[DFT-PBEsol] NbNiSi2 [P4/nmm]: B_0 = 186 GPa
[DFT-PBEsol] Ga3SbTe2 [P-3m1] (remark: without LO-TO splitting): highest optical phonon frequency at Γ = 151 1/cm
[PET-MAD-S 1.6+D3(BJ) (machine-learned potential)] CdZn3Se2Te2 [Cm]: minimum optical phonon frequency ω_min at the Γ point (imaginary modes negative) = 41.46 1/cm
[PBEsol+D3(BJ)] KCuCl2 [I-42d] (remark: doubtful: it relaxed to a cell whose proportions differ from the given one's by over 8%): volume = 21.6 Å³/atom
[PET-MAD-S 1.6 (machine-learned potential)] Sn2Ge2Te5Se3 [P1]: G_H = 10.14 GPa, Young's modulus (Voigt–Reuss–Hill average) = 26.17 GPa, maximum phonon frequency at Γ (simulation cell) = 276.3 1/cm, E_mix (ref. SnGeSe4 and SnGeTe4, both P-42c) = 3.745 meV/atom, Poisson's ratio (Voigt–Reuss–Hill average) = 0.291, speed of sound (longitudinal, polycrystalline) = 2.588 km s⁻¹
[MACE-MPA-0 (machine-learned potential)] LiTa3O8 [C2/c]: ΔH_f = -2.97 eV/atom
[DFT-r2SCAN] Si5C3 [I-42m]: ΔH_f = 0.04 eV/atom
[HISS] Ti2Au [I4/mmm] (remark: without LO-TO splitting): highest optical phonon frequency at Γ = 332 1/cm